DFT results

A defect pair of an interstitial hydrogen atom and a carbon vacancy defect in 3C-SiC (3C polytype, charge 0, spin 1/2, about C2v symmetry, nucleus: Si with 4 C at 1.87 to 1.89 Å, 3.0 Å from the atom with the most spin, mean of 4 alike) was studied in HSE06 (remark: the isotropic part lacks core polarization), where its ²⁹Si A-tensor principal component of least magnitude equals -13.3 MHz, its ²⁹Si hyperfine parameter A<sub>2</sub> (principal values ordered by magnitude) equals -13.6 MHz and its largest-magnitude principal component of A(²⁹Si) equals -17.2 MHz.
An interstitial manganese atom in Si (charge 0, spin 3/2, about C3v symmetry, nucleus: Si with 4 Si at 2.35 to 2.36 Å, 5.94 Å from the atom with the most spin, mean of 3 alike) was studied in HSE06 (remark: the isotropic part lacks core polarization), where its ²⁹Si A-tensor principal component of least magnitude equals 4.71 MHz, its ²⁹Si hyperfine parameter A<sub>2</sub> (principal values ordered by magnitude) equals 5.08 MHz and its largest-magnitude principal component of A(²⁹Si) equals 5.12 MHz.
Within HSE06, a defect pair of an interstitial fluorine atom and a germanium vacancy defect in zinc-blende Si<sub>0.5</sub>Ge<sub>0.5</sub> (an ordered alloy, charge -1, spin 1, about Cs symmetry, nucleus: Si with 4 Ge at 2.40 Å, 6.09 Å from the atom with the most spin, mean of 2 alike) (remark: the isotropic part lacks core polarization) is found to have a ²⁹Si A-tensor principal component of least magnitude of -5.98 MHz, a ²⁹Si hyperfine parameter A<sub>2</sub> (principal values ordered by magnitude) of -6.25 MHz and a largest-magnitude principal component of A(²⁹Si) of -8.62 MHz.
Y on Si's site in beta-Si3N4 in P63/m (charge 0, spin 1/2, about Cs symmetry, nucleus: Si with 4 N at 1.65 to 1.78 Å, 3.72 Å from the atom with the most spin, mean of 2 alike) was studied in HSE06 (remark: the isotropic part lacks core polarization), where its ²⁹Si A-tensor principal component of least magnitude equals 3.22 MHz, its ²⁹Si hyperfine parameter A<sub>2</sub> (principal values ordered by magnitude) equals 3.61 MHz and its largest-magnitude principal component of A(²⁹Si) equals 3.99 MHz.
Within HSE06, an interstitial hydrogen atom in quartz (SiO<sub>2</sub>) in P3<sub>2</sub>21, no. 154 (charge 0, spin 1/2, about C2 symmetry, nucleus: Si with 4 O at 1.61 Å, 3.62 Å from the atom with the most spin, mean of 2 alike) (remark: this charge is never the stable one; the isotropic part lacks core polarization) is found to have a ²⁹Si A-tensor principal component of least magnitude of -2.15 MHz, a ²⁹Si hyperfine parameter A<sub>2</sub> (principal values ordered by magnitude) of -2.67 MHz and a largest-magnitude principal component of A(²⁹Si) of -3.71 MHz.
A nitrogen vacancy defect in orthorhombic Si<sub>2</sub>N<sub>2</sub>O in Cmc2<sub>1</sub>, no. 36 (charge -2, spin 1/2, about C1 symmetry, nucleus: Si with 1 O at 1.64 Å and 3 N at 1.68 to 1.75 Å, 3.24 Å from the atom with the most spin) was studied in HSE06 (remark: the isotropic part lacks core polarization), where its ²⁹Si A-tensor principal component of least magnitude equals -58.0 MHz, its ²⁹Si hyperfine parameter A<sub>2</sub> (principal values ordered by magnitude) equals -58.1 MHz and its largest-magnitude principal component of A(²⁹Si) equals -66.8 MHz.